ZnSe, H_{i}–V_{Se} center, -1 charge state, C_2v configuration; r2SCAN meta-GGA (remark: the cell may be too small); mean distance from H to 2 Zn neighbours (for the defect's H, 64-site cell, one k-point): 1.722 Å; net spin moment: 0 μB